The O atom (of those within 4 Å) whose 1s level changes most at interstitial H (charge -1) in amorphous 4:2:3 indium-gallium-zinc oxide was studied in LAK ΔSCF on r2SCAN geometries (remark: not checked against measurements; a learned potential made the glass; some sites include a lasting rearrangement of the glass; most sites probably have a lower form), where its O 1s ΔBE spread (1σ over 23 sites) equals 0.42 eV. The (110) antiphase boundary in gallium arsenide [F-43m] (after sliding sideways from the ideal structure, with 10×10²⁰ free electrons per cm³) was studied in r2SCAN (remark: not checked against measurements), where its planar fault energy equals 450 mJ/m². Within LAK on r2SCAN geometries, an O atom (bonded to 4 In; 3.16 Å from the defect) at an O vacancy (charge +2; the missing O was bonded to 4 In; nearest metals In at 2.0 Å, In at 2.1 Å, In at 2.3 Å, In at 2.6 Å and In at 3.4 Å) in amorphous oxide of In and Zn in the atomic ratio 2:1 (remark: such values missed their lab check; a learned potential made the glass) is found to have a ¹⁷O quadrupolar coupling constant C_Q of -2.14 MHz. Within TASK, a Ga vacancy with added 3 H near the interface of amorphous SiO2 on amorphous InGaZnO4 (model 2) (2.4 Å into the amorphous InGaZnO4 from interface 1) (remark: one site in one model; a metastable level in HSE06; the glass itself may hold the carrier; includes a wider rearrangement of the stack; the same calculation in HSE06 missed its lab check) is found to have a +2/+1 trap level above the valence band edge of amorphous InGaZnO4 of 0.62 eV. the reaction SiHI2* → SiHI* + I* on Si-terminated IrSi(011) (axes b < a < c) was studied in optB88-vdW//rev-vdW-DF2 (remark: not checked against measurements), where its reaction energy at infinite separation of the adsorbed species equals -0.48 eV. Within r2SCAN+rVV10, pseudomorphic Os on 1L-WS2 (2 monolayers) is found to have a work function (WF) of 4.96 eV, a shortest interfacial bond length to substrate S of 2.32 Å, an average Bader charge of the first-layer atoms of 0.18 e, an absolute Hirshfeld spin moment per atom of the top layer of 0.00 μB and an ε_d − E_F (top layer) of -1.58 eV. Within transition-state theory on r2SCAN+rVV10, the reaction O-H* + Ru(tmm)(CO)3 → O-Ru(CO)3(tmm·H)* (Ru(tmm)(CO)3 = tricarbonyl(trimethylenemethane)ruthenium) at a full inhibitor layer of (dimethylamino)trimethylsilane (bound by SiMe3(NMe2) + H* → SiC3H9* + C2H7N; 2.7 per nm²) on amorphous Al2O3 with 7.2 OH/nm² (1.11 nm² cell, gas at 10 Pa) (remark: not checked against measurements; one patch of a glass that a learned potential made; the slab has a lower form; with estimated vibrations) is found to have an E_a(from adsorbed state, 250 °C) in the Arrhenius rate law of 2.57 eV, a log₁₀ of the Arrhenius prefactor for the surface reaction starting from the adsorbed state, in s⁻¹, at 250 °C of 12.0, a log10 of the first-order rate constant for reaction of the adsorbed species, in s⁻¹, at 250 °C of -12.8, a log10 of the back-reaction rate constant in s⁻¹ at 250 °C of 5.3 and a log10 of the site-normalized forward reaction rate in s⁻¹ at 250 °C, treating the reaction as irreversible of -20.8. the gas-phase reaction AlH2(NEtMe) → AlH2(NHMe) + C2H4 was studied in CCSD(T)//PBE0-D3(BJ) (remark: not checked against measurements), where its one-step enthalpy of the transition state relative to the reactants at 298 K equals 312.8 kJ/mol. Within r2SCAN, Si on Ga's site next to Si on Ga's site in InGaZnO4 [P2/m] (Ga and Zn ordered in rows, charge +2, atom: O with 1 Si at 1.63 Å and 2 Zn at 2.00 Å, 1.6 Å from the defect) is found to have a ground-state q_Bader(O) of -1.50 e and a change in O Bader charge relative to the perfect crystal of -0.20 e. The migration of a lattice Ti atom into a neighboring V_Ti site in titanium disilicide [Cmcm] (3.31 Å jump with fractional vector 0, -0.21, 0.5) was studied in PBEsol (remark: not checked against measurements), where its migration energy E_m equals 4.87 eV. RuAl(110) in the CsCl structure with 8.0 × 10^14 H atoms/cm², deposited at random and then annealed (mean of 2 samples, 101 Å² surface cell) was studied in r2SCAN (remark: not checked against measurements), where its share of surface-reflected electrons that conserve k∥ equals 0.82 and its interband reflection probability of electrons equals 0.32. Within PBEsol, polar orthorhombic (Pca21) ZrO2 with Al on 6.25% of the cation sites and compensating vacancies on 1.56% of the O sites ((001) film at 0% biaxial strain, one quasi-random Zr30Al2O63 cell, uniform polarization reversal with the polar and spacer layers swapping roles) (remark: the same calculation in r2SCAN+rVV10 missed its lab check; real films switch at far lower fields) is found to have an intrinsic coercive field from the maximum slope of the switching path, forward of 5.3 MV/cm and an intrinsic coercive field from the maximum slope of the switching path, backward of 2.9 MV/cm. Within r2SCAN+rVV10, tetragonal HfO2:Sn (P42/nmc, Sn at 6.25% of cations) (clamped to the polar phase's (111) plane at +2% biaxial strain, in its own lowest orientation, one quasi-random Hf30Sn2O64 cell) (remark: not checked against measurements; the tetragonal cell is distorted, and is tetragonal only on average) is found to have an average high-frequency dielectric constant ε_∞ of 4.68. Within r2SCAN+rVV10, hydroxylated monoclinic HfO2(-111), with 2.3 terminal OH and 2.3 bridging OH per nm², after replacing 4.6 OH per nm² by F (1.31 nm² cell) is found to have a mean net atomic charge (Bader) of added F with 2 Hf neighbours of -0.77 e and a mean bonded F-Hf interatomic distance, added F attached to 2 Hf of 2.136 Å. Within r2SCAN, an In atom (bonded to 6 O; to 5 O without the defect; 3.35 Å from the defect) at an O vacancy (charge +2; the missing O was bonded to 3 In; nearest metals In at 1.7 Å, In at 2.3 Å, In at 2.4 Å, In at 3.1 Å and In at 3.3 Å) in amorphous 10:1:1 indium-gallium-zinc oxide (remark: not checked against measurements; a learned potential made the glass; includes a lasting rearrangement of the glass; without the cell's charged background, about 0.2 eV higher per unit of positive charge; with the core hole its sign may differ) is found to have an In 1s binding energy shift without final-state effects, relative to the In average in the defect-free film of 0.10 eV and an In 1s binding energy shift without final-state effects, relative to the same atom in the absence of the defect of -0.22 eV. Within r2SCAN ΔSCF, a Ga atom (with a share of the trapped electrons; neighbours O at 1.90, 1.91 and 1.92 Å; nearest metal Ga at 2.57 Å; 1.36 Å from the defect) at an O vacancy (charge 0; the missing O was bonded to 2 Ga and 1 Zn; nearest metals Ga at 1.4 Å, Ga at 1.7 Å, Zn at 2.0 Å, Zn at 3.0 Å and In at 3.2 Å) in amorphous 2:1:2 indium-gallium-zinc oxide (remark: not checked against measurements; a learned potential made the glass) is found to have a ΔE_B(Ga 2p) with respect to the pristine-film Ga average of -0.02 eV. the loss of one H atom from adsorbed SiH3OH to the Ru(10-11) surface, leaving SiH2OH* and H* was studied in harmonic transition-state theory on rev-vdW-DF2 (remark: this method missed its lab check on barriers; it probably has a faster way to split; no saddle, as the path falls straight to the products; a reactant or product has no intact minimum; further bonds break past the saddle), where its log10 of the reverse rate constant in s⁻¹ at 300 °C, per site at unit coverages equals 5.9. Within r2SCAN+rVV10, ZrO2 (polar orthorhombic, No. 29) doped with Ga and Ta on 6.25% and 6.25% of the cation sites respectively (stress-free, one quasi-random Zr28Ga2Ta2O64 cell, lowest unconstrained path found for polarization reversal in 32 formula units) is found to have a transition-state volume per cation of 33.94 Å3 and a theoretical E_gap (at the transition state) of 4.38 eV. a substitutional Cl impurity at a lattice site 1.8 Å beneath the (100) surface of Ir was studied in rev-vdW-DF2 (remark: this method missed its lab check on pure metals; the real surface reconstructs, unlike this one; metastable, as the impurity lies over 1 eV lower away from the site), where its energy to replace one iridium atom with chlorine, referred to gaseous HCl less half a molecule of H2 and to solid iridium equals 5.06 eV and its energy change on moving the impurity to this site from an equivalent site 3.8 Å below the surface equals 0.20 eV. Within RPBE, an As dangling bond (backed by one As, one Ga and one In) near the interface of Al2O3 on As-terminated In0.5Ga0.5As(001) (1.4 Å into the In0.5Ga0.5As from interface 2, the lower As-terminated (001) face of In0.5Ga0.5As against Al2O3, total charge 0, reaction: As• + NH3 → As-NH2 + H) (remark: one path at one site in one model; the bonds that change differ from those named; the released atom ends up bonded, not free; the products have a lower arrangement; not checked against measurements) is found to have a formation energy of the final state from the neutral dangling bond and gas-phase NH3 of 0.39 eV. The (Al_C–H_i) defect complex in diamond (carbon) (in its lowest form at each charge) was studied in r2SCAN, where its lowest eigenvalue of the elastic dipole tensor in charge state 0 (positive for lattice expansion) equals 24.8 eV, its median of the three elastic dipole tensor eigenvalues for the defect with charge 0 (positive when the crystal tends to expand) equals 39.3 eV and its largest principal value of the elastic dipole tensor in charge state 0 (positive for lattice expansion) equals 41.0 eV. the aqueous cleavage of the Si-H bond of SiH(SiH3)2-H (a cluster model of silicon) by HF2⁻ with NH4⁺ (3 further explicit waters, etchant at 1 mol/L, its parts already together, associative path) was studied in ωB97M-V/SMD//B3LYP-D4 (remark: this method missed its lab check), where its largest free energy barrier at 25 °C measured from the reactants or any preceding minimum equals 83.3 kJ/mol and its log10 of the Eyring rate constant per bond (s⁻¹) at 25 °C and 1 M preassociated etchant equals -1.8. Within r2SCAN, ruthenium monosilicide [Pm-3m] (in tension along [100], other stresses relaxed) is found to have a separation of the neighboring ruthenium atoms pulled apart most under tensile loading to 0% strain of 2.913 Å, a separation of the neighboring ruthenium atoms pulled apart most under tensile loading to 1% strain of 2.942 Å, a separation of the neighboring ruthenium atoms pulled apart most under tensile loading to 2.5% strain of 2.986 Å, a separation of the neighboring ruthenium atoms pulled apart most under tensile loading to 5% strain of 3.059 Å and a separation of the neighboring ruthenium atoms pulled apart most under tensile loading to 7.5% strain of 3.132 Å. Within r2SCAN-D4//ωB97X-D3(BJ), the gas-phase ligand exchange Ir(MeCp)(cod) + Al(CH3)3 → Ir(CH3)(cod) + Al(MeCp)(CH3)2 (cod: 1,5-cyclooctadiene) (remark: not checked against measurements; the saddle lies below the separated products; part of the path wasn't followed, so the barrier may be higher) is found to have a ΔH‡(298 K) relative to separated reactants on the singlet surface of 16.8 kJ/mol.